Relaxed structures from a DFT study of the aqueous cleavage of the Sc-N bond of ScCl2(H2O)-NHSc(OH)2(H2O) (a cluster model of ScN) by HF; 3 further explicit waters

They can include metastable forms and fragments. Learned potentials proposed many of the starting structures.

The reactants' complex (2 Cl, 1 F, 14 H, 1 N, 7 O and 2 Sc atoms, singlet), relaxed in B3LYP-D4 in a continuum of water:
27
pbc="F F F"
O -3.175 0.661 -1.331
Sc -1.426 0.521 -0.563
O -1.906 -0.038 1.454
O -0.623 2.341 0.25
N -0.581 -1.491 -0.674
Sc 0.957 -1.971 0.743
O -0.379 -1.896 2.263
Cl 2.812 -1.666 -0.923
Cl 1.264 -4.369 0.933
F 1.819 2.095 0.691
O 2.219 1.352 -1.791
O -0.312 1.055 -2.335
O 1.685 -0.191 1.712
H -4.001 0.258 -1.028
H -1.336 -0.789 1.879
H 0.379 2.305 0.457
H -0.778 3.163 -0.241
H -0.269 -1.667 -1.633
H -2.062 0.639 2.129
H -0.868 -2.694 2.51
H 0.686 1.182 -2.199
H 2.137 1.708 -0.866
H 2.503 0.426 -1.647
H -0.424 0.519 -3.136
H -1.357 -2.142 -0.506
H 1.256 -0.04 2.569
H 1.781 0.728 1.281

The products' complex (2 Cl, 1 F, 14 H, 1 N, 7 O and 2 Sc atoms, singlet), relaxed in B3LYP-D4 in a continuum of water:
27
pbc="F F F"
O 0.293 0.624 -2.138
Sc -1.296 0.605 -0.961
O -2.756 1.7 -1.586
O -0.527 2.127 0.437
N -2.084 -1.324 -1.915
Sc 2.408 -0.586 1.019
O 1.058 -1.965 0.567
Cl 4.733 -1.27 0.908
Cl 2.139 -0.944 3.482
F 1.794 1.262 1.202
O -0.825 0.316 3.271
O -1.19 -0.645 0.775
O 2.563 -0.057 -1.107
H 0.369 1.123 -2.964
H -3.529 2.074 -1.142
H 0.375 1.884 0.781
H -0.463 3.034 0.102
H -1.425 -2.101 -1.815
H 1.067 -2.326 -0.332
H -0.744 1.283 3.272
H -0.375 -1.244 0.715
H -2.965 -1.637 -1.498
H 0.089 -0.008 3.424
H -1.127 -0.229 1.676
H -2.259 -1.218 -2.918
H 1.687 0.215 -1.554
H 2.991 -0.695 -1.7

An intermediate (2 Cl, 1 F, 14 H, 1 N, 7 O and 2 Sc atoms, singlet), relaxed in B3LYP-D4 in a continuum of water:
27
pbc="F F F"
O -0.656 1.641 1.564
Sc 1.067 0.615 1.499
O 2.515 0.529 2.796
O 1.927 2.313 0.368
N 1.23 -0.452 -0.383
Sc 0.011 0.197 -2.113
O -1.608 0.72 -0.634
Cl -1.796 0.691 -3.776
Cl 1.68 -0.537 -3.766
F 0.715 2.022 -1.933
O -1.9 -1.756 0.522
O 0 -1.127 2.32
O -0.811 -1.896 -1.98
H -1.29 1.528 2.287
H 2.577 0.769 3.729
H 1.553 2.34 -0.552
H 2.891 2.361 0.277
H 2.196 -0.366 -0.719
H -1.317 1.178 0.236
H -2.344 1.23 -1.007
H -0.738 -1.456 1.738
H -2.763 -2.109 0.785
H -2.061 -0.841 0.195
H 0.526 -1.904 2.568
H 1.09 -1.455 -0.238
H -1.443 -2.158 -2.668
H -1.253 -2.078 -1.116

An intermediate (2 Cl, 1 F, 14 H, 1 N, 7 O and 2 Sc atoms, singlet), relaxed in B3LYP-D4 in a continuum of water:
27
pbc="F F F"
O -2.99 -0.384 -1.299
Sc -1.451 0.517 -0.478
O -1.589 -0.093 1.441
O 0.049 2.074 0.103
N 0.165 -0.939 -0.869
Sc 1.914 -1.169 0.4
O 0.493 -1.423 2.067
Cl 3.497 -0.809 -1.469
Cl 1.957 -3.674 0.335
F 2.034 0.709 1.019
O -2.753 2.364 -0.181
O -1.009 1.441 -2.522
O 3.584 -1.466 1.916
H -3.469 -0.166 -2.109
H -2.416 -0.348 1.871
H 0.879 1.659 0.462
H 0.324 2.758 -0.526
H 0.481 -0.816 -1.835
H 0.25 -2.342 2.255
H -0.388 -0.918 1.887
H -0.108 1.756 -2.697
H -2.507 2.995 0.514
H -3.708 2.223 -0.085
H -1.258 0.918 -3.301
H -0.308 -1.849 -0.865
H 4.115 -2.278 1.889
H 4.21 -0.741 2.078

The products' complex (2 Cl, 1 F, 14 H, 1 N, 7 O and 2 Sc atoms, singlet), relaxed in B3LYP-D4 in a continuum of water:
27
pbc="F F F"
O 0.149 0.878 -1.994
Sc -1.573 1.03 -0.971
O -2.925 2.386 -1.401
O -0.55 2.43 0.409
N -2.573 -0.49 -2.385
Sc 2.312 -0.234 1.388
O 0.291 -0.827 1.913
Cl 4.691 -0.066 0.779
Cl 2.651 -0.056 3.828
F 1.843 1.634 1.074
O -1.771 -0.309 0.521
O 2.644 -2.456 1.405
O 1.683 -0.632 -0.632
H 0.615 1.619 -2.405
H -3.863 2.24 -1.586
H -1.023 2.747 1.194
H 0.359 2.165 0.709
H -2.064 -1.377 -2.424
H 0.037 -0.744 2.844
H -2.369 -1.067 0.483
H 3.52 -2.821 1.607
H -3.532 -0.718 -2.108
H -0.551 -0.629 1.346
H 2.003 -3.006 1.886
H -2.626 -0.142 -3.346
H 1.534 -1.541 -0.931
H 1.089 -0.013 -1.204

The reactants' complex (2 Cl, 1 F, 14 H, 1 N, 7 O and 2 Sc atoms, singlet), relaxed in B3LYP-D4 in a continuum of water:
27
pbc="F F F"
O -2.786 0.048 -1.485
Sc -1.3 0.325 -0.28
O -1.662 -1.343 1.117
O 0.151 1.126 1.223
N 0.208 -0.994 -1.19
Sc 1.86 -1.655 0.031
O 1.792 -0.869 1.842
Cl 3.81 -2.937 -0.655
Cl 0.462 -3.63 0.695
F 1.76 2.399 -0.422
O -0.53 2.035 -1.381
O -2.664 1.524 1.023
O 2.836 0.142 -0.74
H -3.609 0.504 -1.7
H -2.571 -1.659 1.24
H 0.806 1.716 0.768
H 0.722 0.392 1.597
H 0.572 -0.49 -2.005
H -1.092 -2.145 1.055
H 1.524 -1.398 2.607
H -3.622 1.366 1.019
H -0.604 2.048 -2.347
H 0.424 2.271 -1.133
H -2.423 1.728 1.941
H -0.29 -1.806 -1.569
H 3.795 0.236 -0.631
H 2.431 1.067 -0.619
